| Formula | Symmetry | System | Theory | Result |
|---|---|---|---|---|
| Sr2CdF6 | Cmce | - | HSE06 hybrid DFT | calculated minimum direct band gap 6.720 eV |
| Nb<sub>4</sub>Se<sub>3</sub>S<sub>5</sub> | No. 8 | Cm-ordered, unlike-pair fraction 58% | rVV10 | formation enthalpy -1.01 eV atom⁻¹ |